Simulation summary

Calculations on a carbon–vacancy defect pair (CAl–VO) in alpha-Al₂O₃ (charge 0, spin 1/2, about C1 symmetry, nucleus: Al with 6 O at 1.82 to 2.01 Å, 2.9 Å from the atom with the most spin) with PBEsol on HSE06 geometries (remark: this charge is never the stable one; the isotropic part lacks core polarization) yield an isotropic ²⁷Al hyperfine coupling a of 17.8 MHz and an axial ²⁷Al hyperfine coupling b (A∥ = a + 2b) of 1.76 MHz.

With r²SCAN on HSE06 geometries, we obtain for a silicon-for-nitrogen substitution (SiN) in wurtzite AlN (P6₃mc) (charge 0, spin 1/2, about C1 symmetry, nucleus: Al with 3 N at 1.88 to 1.89 Å and 1 Si at 2.25 Å, 2.25 Å from the atom with the most spin) (remark: the isotropic part lacks core polarization) an isotropic ²⁷Al hyperfine coupling a of -14.9 MHz and an axial ²⁷Al hyperfine coupling b (A∥ = a + 2b) of 0.42 MHz.